Calculated properties

crystal; space group; system; functional; remark; mass-weighted displacement ΔQ between the charge states (+2/+1) [amu^½ Å]; largest displacement of an atom between the charge states (+2/+1) [Å]
β-Si3N4; -; (O_{N}–V_{N}) defect complex, on N bonded to 3 Si at 1.73 Å on average and N bonded to 3 Si at 1.74 Å on average, magnetization 0 μB per cell at charge +2 and 1 μB per cell at charge +1, not the lowest-energy form at charge +2; DD-r2SCAN; "one charge is never the lowest (negative U); the pair isn't bound at some charges"; 3.60; 0.49
4H-SiC; P63mc; B on C's site next to a vacancy of Si, on the hexagonal site of Si and the quasi-cubic site of C, net spin 1 μB at charge +2 and 0 μB at charge +1, in a metastable form at charge +1; DD-r2SCAN; "it has rearranged away from the named sites; a lower state was found; one charge is never the lowest (negative U); the same atoms are lower as another defect"; 0.90; 0.09